formula, space group, functional, average volume per atom [A^3/atom]
TaAsP, Cm, PBEsol, 16.6